Relaxed structures from a DFT study of SiH3SiHSiH3 adsorbed on Ru/Si-terminated CsCl-type RuSi(110) precovered with 3.1 PF3 per nm²

They can include metastable forms and reference structures, such as a clean host or a free molecule. Learned potentials proposed many of the starting structures, and made any amorphous part.

A slab (F9H7P3Ru32Si35), relaxed in rev-vdW-DF2 with the first 32 atoms held:
86
Lattice="10.1525 0 0 -3.3842 9.5719 0 0 0 25" pbc="T T F"
Ru 0.846 1.196 6
Si 3.384 1.196 6
Ru 5.922 1.196 6
Si 8.46 1.196 6
Si 0 3.59 6
Ru 2.538 3.59 6
Si 5.076 3.59 6
Ru 7.614 3.59 6
Ru -0.846 5.982 6
Si 1.692 5.982 6
Ru 4.23 5.982 6
Si 6.768 5.982 6
Si -1.692 8.375 6
Ru 0.846 8.375 6
Si 3.384 8.375 6
Ru 5.922 8.375 6
Si 0 0 8.072
Ru 2.538 0 8.072
Si 5.076 0 8.072
Ru 7.614 0 8.072
Ru -0.846 2.393 8.072
Si 1.692 2.393 8.072
Ru 4.23 2.393 8.072
Si 6.768 2.393 8.072
Si -1.692 4.786 8.072
Ru 0.846 4.786 8.072
Si 3.384 4.786 8.072
Ru 5.922 4.786 8.072
Ru -2.538 7.179 8.072
Si 0 7.179 8.072
Ru 2.538 7.179 8.072
Si 5.076 7.179 8.072
Ru 5.972 1.143 10.138
Ru 2.491 3.602 10.12
Si 5.069 3.574 10.148
Ru -0.81 5.948 10.117
Si 1.679 5.954 10.149
Si -1.708 8.369 10.138
Ru 0.803 8.401 10.145
Ru 5.851 8.401 10.136
Ru 0.859 1.167 10.161
Si 3.412 1.223 10.168
Si 8.442 1.171 10.175
Si -0.026 3.553 10.161
Ru 7.585 3.595 10.155
Ru 4.256 5.948 10.152
Si 6.78 6.017 10.158
Si 3.358 8.341 10.186
Ru 4.287 2.434 12.097
Ru -2.51 7.239 12.08
Ru 9.245 2.313 12.22
Si 1.772 2.403 12.199
Si 6.763 2.398 12.235
Si -1.693 4.856 12.17
Ru 2.406 6.996 12.179
Si -0.052 7.23 12.227
Si 5.046 7.176 12.208
Si 1.703 9.55 12.217
Si -3.374 9.569 12.233
Ru 0.775 4.635 12.295
Si 3.419 4.745 12.261
Ru 5.979 4.849 12.346
Ru 2.574 0.059 12.356
Ru 4.17 9.475 12.356
H 9.199 2.255 13.94
Si 1.398 6.097 14.225
Si -0.056 3.645 14.309
P 6.039 5.141 14.526
P 2.75 0.097 14.555
P 4.218 9.544 14.586
H 0.149 6.773 14.756
H -1.11 4.285 15.146
F 7.251 5.923 15.172
F 4.915 6.009 15.231
F 2.626 1.471 15.325
H 0.83 2.921 15.259
F 0.715 9.229 15.26
F 5.605 9.423 15.34
F 7.077 1.253 15.351
F 3.438 8.473 15.432
F -1.625 8.831 15.446
F 6.006 3.919 15.518
H 3.143 4.146 16.15
Si 2.217 5.303 16.304
H 1.01 4.871 17.073
H 2.875 6.409 17.053

A slab (F9H7P3Ru32Si35), relaxed in rev-vdW-DF2 with the first 32 atoms held:
86
Lattice="10.1525 0 0 -3.3842 9.5719 0 0 0 25" pbc="T T F"
Ru 0.846 1.196 6
Si 3.384 1.196 6
Ru 5.922 1.196 6
Si 8.46 1.196 6
Si 0 3.59 6
Ru 2.538 3.59 6
Si 5.076 3.59 6
Ru 7.614 3.59 6
Ru -0.846 5.982 6
Si 1.692 5.982 6
Ru 4.23 5.982 6
Si 6.768 5.982 6
Si -1.692 8.375 6
Ru 0.846 8.375 6
Si 3.384 8.375 6
Ru 5.922 8.375 6
Si 0 0 8.072
Ru 2.538 0 8.072
Si 5.076 0 8.072
Ru 7.614 0 8.072
Ru -0.846 2.393 8.072
Si 1.692 2.393 8.072
Ru 4.23 2.393 8.072
Si 6.768 2.393 8.072
Si -1.692 4.786 8.072
Ru 0.846 4.786 8.072
Si 3.384 4.786 8.072
Ru 5.922 4.786 8.072
Ru -2.538 7.179 8.072
Si 0 7.179 8.072
Ru 2.538 7.179 8.072
Si 5.076 7.179 8.072
Ru 5.987 1.128 10.131
Ru 2.486 3.612 10.097
Si 5.086 3.604 10.119
Ru 7.649 3.556 10.095
Ru 4.197 6.008 10.086
Ru 0.859 1.17 10.177
Si 3.409 1.22 10.154
Si 8.455 1.179 10.192
Si -0.013 3.565 10.162
Ru -0.855 5.99 10.178
Si 1.681 5.97 10.151
Si 6.749 5.968 10.16
Si -1.702 8.376 10.193
Ru 0.786 8.409 10.155
Si 3.374 8.358 10.184
Ru 5.928 8.362 10.198
Ru 4.299 2.433 12.042
Ru 5.901 4.784 12.061
Si 1.789 2.419 12.163
Ru 9.243 2.39 12.23
Si 8.428 4.777 12.163
Ru 2.418 7.055 12.164
Si 4.992 7.12 12.225
Si -0.03 7.227 12.249
Si 1.693 9.556 12.195
Si 6.76 9.562 12.245
Si 6.76 2.437 12.277
Ru 0.851 4.662 12.31
Si 3.442 4.758 12.283
Ru 2.55 0.083 12.375
Ru -2.52 7.14 12.377
Ru 4.215 9.508 12.366
H 9.33 2.274 13.953
Si 0.07 3.653 14.333
Si 1.735 5.99 14.258
P 7.307 6.816 14.549
P 7.375 0.156 14.578
P 2.778 0.368 14.559
F 3.307 1.759 15.09
F 6.861 5.388 15.062
H 0.675 6.637 15.096
F 6.357 1.229 15.152
H 0.986 2.892 15.227
H -0.951 4.278 15.224
F 6.2 7.63 15.334
H 4.249 4.254 15.393
F 3.48 8.514 15.441
F 0.375 9.05 15.416
F 1.513 0.254 15.5
F 8.594 0.578 15.489
F -1.679 7.035 15.591
Si 3.159 5.112 15.937
H 3.768 6.254 16.68
H 2.334 4.317 16.896

A slab (F9H7P3Ru32Si35), relaxed in rev-vdW-DF2 with the first 32 atoms held:
86
Lattice="10.1525 0 0 -3.3842 9.5719 0 0 0 25" pbc="T T F"
Ru 0.846 1.196 6
Si 3.384 1.196 6
Ru 5.922 1.196 6
Si 8.46 1.196 6
Si 0 3.59 6
Ru 2.538 3.59 6
Si 5.076 3.59 6
Ru 7.614 3.59 6
Ru -0.846 5.982 6
Si 1.692 5.982 6
Ru 4.23 5.982 6
Si 6.768 5.982 6
Si -1.692 8.375 6
Ru 0.846 8.375 6
Si 3.384 8.375 6
Ru 5.922 8.375 6
Si 0 0 8.072
Ru 2.538 0 8.072
Si 5.076 0 8.072
Ru 7.614 0 8.072
Ru -0.846 2.393 8.072
Si 1.692 2.393 8.072
Ru 4.23 2.393 8.072
Si 6.768 2.393 8.072
Si -1.692 4.786 8.072
Ru 0.846 4.786 8.072
Si 3.384 4.786 8.072
Ru 5.922 4.786 8.072
Ru -2.538 7.179 8.072
Si 0 7.179 8.072
Ru 2.538 7.179 8.072
Si 5.076 7.179 8.072
Ru 5.987 1.139 10.135
Si 3.406 1.213 10.15
Ru 2.502 3.598 10.106
Si 5.069 3.57 10.145
Ru -0.798 5.946 10.134
Si 1.684 5.961 10.14
Ru 4.256 5.958 10.149
Ru 0.795 8.412 10.138
Ru 5.857 8.405 10.142
Ru 0.852 1.176 10.169
Si 8.456 1.184 10.181
Si -0.019 3.568 10.172
Ru 7.586 3.603 10.156
Si 6.777 6.01 10.158
Si 3.367 8.349 10.184
Si -1.719 8.364 10.152
Ru 4.282 2.384 12.077
Ru -2.527 7.193 12.093
Si 1.776 2.384 12.194
Si 6.762 2.374 12.219
Ru 9.236 2.379 12.233
Si 3.404 4.745 12.213
Si -1.695 4.85 12.2
Ru 2.402 7.044 12.161
Si -0.069 7.25 12.241
Si 5.056 7.154 12.235
Si 1.71 9.547 12.213
Si -3.378 9.563 12.239
Ru 0.876 4.624 12.3
Ru 5.903 4.797 12.339
Ru 2.545 0.053 12.354
Ru 4.214 9.486 12.363
H 9.195 2.361 13.966
Si 1.336 6.188 14.18
Si 0.019 3.688 14.327
P 2.758 0.104 14.548
P 5.809 4.687 14.535
H -0.031 6.796 14.52
P 4.232 9.527 14.59
F 4.506 4.08 15.201
H -0.979 4.415 15.165
F 0.709 9.171 15.242
F 2.716 1.487 15.31
H 0.898 2.951 15.273
F 8.969 0.222 15.368
F 6.729 0.997 15.38
F 6.837 3.833 15.372
F 5.905 6.008 15.396
F 3.803 8.243 15.402
F -1.643 8.892 15.463
Si 1.954 5.982 16.46
H 3.396 5.753 16.726
H 1.147 4.879 17.062
H 1.524 7.273 17.067

A slab (F9H7P3Ru32Si35), relaxed in rev-vdW-DF2 with the first 32 atoms held:
86
Lattice="10.1525 0 0 -3.3842 9.5719 0 0 0 25" pbc="T T F"
Ru 0.846 1.196 6
Si 3.384 1.196 6
Ru 5.922 1.196 6
Si 8.46 1.196 6
Si 0 3.59 6
Ru 2.538 3.59 6
Si 5.076 3.59 6
Ru 7.614 3.59 6
Ru -0.846 5.982 6
Si 1.692 5.982 6
Ru 4.23 5.982 6
Si 6.768 5.982 6
Si -1.692 8.375 6
Ru 0.846 8.375 6
Si 3.384 8.375 6
Ru 5.922 8.375 6
Si 0 0 8.072
Ru 2.538 0 8.072
Si 5.076 0 8.072
Ru 7.614 0 8.072
Ru -0.846 2.393 8.072
Si 1.692 2.393 8.072
Ru 4.23 2.393 8.072
Si 6.768 2.393 8.072
Si -1.692 4.786 8.072
Ru 0.846 4.786 8.072
Si 3.384 4.786 8.072
Ru 5.922 4.786 8.072
Ru -2.538 7.179 8.072
Si 0 7.179 8.072
Ru 2.538 7.179 8.072
Si 5.076 7.179 8.072
Ru 0.796 1.216 10.114
Si 3.38 1.175 10.149
Ru 7.638 3.561 10.101
Ru 4.197 5.989 10.098
Ru 0.855 8.354 10.1
Ru 5.913 1.182 10.17
Si 8.44 1.167 10.169
Si -0.02 3.569 10.174
Ru 2.549 3.566 10.166
Si 5.096 3.616 10.154
Ru -0.854 5.979 10.172
Si 1.682 5.961 10.152
Si 6.755 5.974 10.152
Si 3.357 8.343 10.184
Si -1.683 8.408 10.163
Ru 5.917 8.363 10.173
Ru 2.555 0.05 12.095
Ru 5.942 4.823 12.086
Si 0.038 0.023 12.21
Ru 9.22 2.347 12.215
Si 1.752 2.354 12.22
Si 6.772 2.422 12.185
Si 3.434 4.764 12.234
Si 8.443 4.804 12.203
Ru 2.413 7.011 12.188
Si 5.006 7.134 12.22
Si -0.044 7.276 12.236
Ru 4.301 2.412 12.341
Ru 0.82 4.623 12.339
Ru -2.533 7.191 12.339
Si 1.67 9.498 12.25
Ru 4.189 9.49 12.331
H 9.136 2.343 13.934
Si 1.402 6.149 14.234
Si 0.132 3.498 14.342
P 7.713 0.094 14.538
P 4.382 2.478 14.538
P 7.442 7.091 14.54
H 0.177 6.884 14.743
H 1.001 2.543 15.079
F 5.497 3.354 15.234
F 6.005 7.036 15.208
F 9.128 0.082 15.252
F 7.214 1.399 15.282
F 8.007 5.857 15.346
F 4.549 1.141 15.363
F 3.185 3.048 15.397
H -0.766 4.092 15.369
F -2.08 8.224 15.435
F 3.605 8.621 15.469
H 3.876 5.579 16.272
Si 2.407 5.805 16.346
H 1.742 4.673 17.058
H 2.116 7.063 17.094

A slab (F9H7P3Ru32Si35), relaxed in rev-vdW-DF2 with the first 32 atoms held:
86
Lattice="10.1525 0 0 -3.3842 9.5719 0 0 0 25" pbc="T T F"
Ru 0.846 1.196 6
Si 3.384 1.196 6
Ru 5.922 1.196 6
Si 8.46 1.196 6
Si 0 3.59 6
Ru 2.538 3.59 6
Si 5.076 3.59 6
Ru 7.614 3.59 6
Ru -0.846 5.982 6
Si 1.692 5.982 6
Ru 4.23 5.982 6
Si 6.768 5.982 6
Si -1.692 8.375 6
Ru 0.846 8.375 6
Si 3.384 8.375 6
Ru 5.922 8.375 6
Si 0 0 8.072
Ru 2.538 0 8.072
Si 5.076 0 8.072
Ru 7.614 0 8.072
Ru -0.846 2.393 8.072
Si 1.692 2.393 8.072
Ru 4.23 2.393 8.072
Si 6.768 2.393 8.072
Si -1.692 4.786 8.072
Ru 0.846 4.786 8.072
Si 3.384 4.786 8.072
Ru 5.922 4.786 8.072
Ru -2.538 7.179 8.072
Si 0 7.179 8.072
Ru 2.538 7.179 8.072
Si 5.076 7.179 8.072
Ru 0.795 1.21 10.102
Ru -0.822 5.924 10.07
Si -1.653 8.376 10.135
Ru 0.877 8.375 10.056
Ru 5.846 8.405 10.137
Si 3.378 1.175 10.154
Ru 5.914 1.197 10.193
Si 8.436 1.177 10.182
Si -0.026 3.564 10.157
Ru 2.549 3.576 10.174
Si 5.08 3.583 10.187
Ru 7.578 3.594 10.173
Ru 4.258 5.947 10.164
Si 1.652 5.978 10.153
Si 6.785 6.018 10.16
Si 3.362 8.349 10.184
Si -1.662 4.901 12.147
Ru -2.471 7.248 12.056
Ru -0.838 9.571 12.073
Si 1.702 2.338 12.162
Ru 9.273 2.316 12.227
Si 6.763 2.384 12.231
Si 3.446 4.762 12.241
Ru 2.398 7.013 12.176
Si 5.078 7.182 12.187
Si 1.652 9.45 12.211
Si 0.035 0 12.262
Ru 0.786 4.659 12.314
Ru 4.227 2.395 12.369
Ru 5.99 4.854 12.367
Ru 4.163 9.488 12.365
Si -0.075 7.322 12.718
H 9.137 2.333 13.945
Si 1.492 6.085 14.174
Si -0.01 3.629 14.313
H 0.08 6.973 14.396
P 3.969 2.077 14.542
P 6.171 5.176 14.543
P 4.343 9.392 14.579
F 2.84 1.106 15.083
F 7.28 6.152 15.108
H 0.892 2.889 15.245
H -1.014 4.314 15.18
F 5.6 8.668 15.219
F 4.961 5.803 15.349
F 5.128 1.488 15.441
F 3.245 8.638 15.432
F 7.817 1.121 15.474
F 3.612 3.311 15.478
F 6.454 3.968 15.524
Si 1.669 6.037 16.536
H 3.048 5.73 16.994
H 1.249 7.395 16.984
H 0.714 5.022 17.068

A slab (F9H7P3Ru32Si35), relaxed in rev-vdW-DF2 with the first 32 atoms held:
86
Lattice="10.1525 0 0 -3.3842 9.5719 0 0 0 25" pbc="T T F"
Ru 0.846 1.196 6
Si 3.384 1.196 6
Ru 5.922 1.196 6
Si 8.46 1.196 6
Si 0 3.59 6
Ru 2.538 3.59 6
Si 5.076 3.59 6
Ru 7.614 3.59 6
Ru -0.846 5.982 6
Si 1.692 5.982 6
Ru 4.23 5.982 6
Si 6.768 5.982 6
Si -1.692 8.375 6
Ru 0.846 8.375 6
Si 3.384 8.375 6
Ru 5.922 8.375 6
Si 0 0 8.072
Ru 2.538 0 8.072
Si 5.076 0 8.072
Ru 7.614 0 8.072
Ru -0.846 2.393 8.072
Si 1.692 2.393 8.072
Ru 4.23 2.393 8.072
Si 6.768 2.393 8.072
Si -1.692 4.786 8.072
Ru 0.846 4.786 8.072
Si 3.384 4.786 8.072
Ru 5.922 4.786 8.072
Ru -2.538 7.179 8.072
Si 0 7.179 8.072
Ru 2.538 7.179 8.072
Si 5.076 7.179 8.072
Ru 2.532 3.564 10.112
Si 5.111 3.574 10.115
Ru -0.891 6.009 10.15
Si 1.673 5.998 10.136
Ru 4.229 5.998 10.092
Ru 0.822 1.196 10.186
Si 3.369 1.181 10.166
Ru 5.924 1.199 10.192
Si 8.459 1.194 10.191
Si -0.001 3.608 10.165
Ru 7.67 3.551 10.155
Si 6.767 5.977 10.166
Si -1.7 8.384 10.189
Ru 0.853 8.377 10.151
Si 3.393 8.375 10.18
Ru 5.911 8.382 10.204
Si 3.409 4.786 11.988
Ru 5.897 4.664 12.141
Si 5.098 0.006 12.203
Si 1.647 2.423 12.176
Ru 0.826 4.845 12.166
Si 8.429 4.803 12.196
Ru 2.55 7.1 12.242
Si 5.079 7.081 12.202
Si -0.025 7.186 12.19
Si 0.007 0.021 12.257
Ru 4.129 2.405 12.309
Si 6.762 2.352 12.274
Ru -0.786 9.544 12.251
Ru -0.813 2.417 12.392
Ru 7.581 7.184 12.361
Ru 4.189 9.548 12.387
H 1.892 7.477 13.709
H 1.181 4.71 13.944
H 2.461 0.038 13.993
Si 4.547 4.101 14.092
Si 2.539 5.579 14.181
Si 3.338 1.431 14.337
P 9.129 2.857 14.573
P -2.37 7.182 14.573
P 4.14 9.043 14.563
H 2.253 2.103 15.114
F -0.796 4.327 15.126
F 4.562 7.579 15.062
F -0.928 7.059 15.227
H 4.245 0.823 15.347
F 7.721 2.667 15.28
F -2.812 8.449 15.414
F 2.777 9.09 15.369
H 4.949 3.738 15.495
H 2.183 6.1 15.542
F 7.062 6.089 15.453
F 8.389 0.212 15.651
F -0.113 2.157 15.653

A slab (F9P3Ru32Si32), relaxed in rev-vdW-DF2 with the first 32 atoms held:
76
Lattice="10.1525 0 0 -3.3842 9.5719 0 0 0 25" pbc="T T F"
Ru 0.846 1.196 6
Si 3.384 1.196 6
Ru 5.922 1.196 6
Si 8.46 1.196 6
Si 0 3.59 6
Ru 2.538 3.59 6
Si 5.076 3.59 6
Ru 7.614 3.59 6
Ru -0.846 5.982 6
Si 1.692 5.982 6
Ru 4.23 5.982 6
Si 6.768 5.982 6
Si -1.692 8.375 6
Ru 0.846 8.375 6
Si 3.384 8.375 6
Ru 5.922 8.375 6
Si 0 0 8.072
Ru 2.538 0 8.072
Si 5.076 0 8.072
Ru 7.614 0 8.072
Ru -0.846 2.393 8.072
Si 1.692 2.393 8.072
Ru 4.23 2.393 8.072
Si 6.768 2.393 8.072
Si -1.692 4.786 8.072
Ru 0.846 4.786 8.072
Si 3.384 4.786 8.072
Ru 5.922 4.786 8.072
Ru -2.538 7.179 8.072
Si 0 7.179 8.072
Ru 2.538 7.179 8.072
Si 5.076 7.179 8.072
Ru 5.988 1.145 10.131
Ru 2.53 3.587 10.067
Si 5.068 3.597 10.146
Ru 7.615 3.586 10.082
Ru -0.902 6.028 10.142
Ru 4.231 5.994 10.076
Ru 0.794 8.412 10.147
Ru 0.896 1.154 10.151
Si 3.4 1.223 10.165
Si 8.483 1.216 10.181
Si 0.004 3.593 10.164
Si 1.694 5.975 10.169
Si 6.747 5.96 10.169
Si 3.369 8.345 10.178
Si -1.693 8.377 10.201
Ru 5.922 8.382 10.186
Ru -0.839 2.412 12.111
Ru 4.255 2.421 12.076
Ru 0.851 4.783 12.105
Ru 5.893 4.768 12.094
Ru 2.525 7.144 12.115
Si 0.004 0.009 12.242
Si 1.7 2.445 12.241
Si 6.78 2.427 12.243
Si -1.672 4.758 12.224
Si 5.032 7.154 12.204
Si 1.704 9.566 12.179
Ru 7.583 7.137 12.346
Si 0.004 7.153 12.277
Ru 2.567 0.041 12.36
Ru 7.615 0.001 12.352
Si 3.363 4.764 12.359
P 7.418 6.761 14.529
P 7.461 0.128 14.558
P 2.809 0.322 14.556
F 6.86 5.366 15.03
F 3.345 1.705 15.101
F 6.355 1.051 15.212
F 8.677 0.668 15.402
F -1.442 6.791 15.437
F 6.498 7.659 15.445
F 3.759 8.4 15.39
F 0.414 8.967 15.364
F 1.565 0.202 15.52
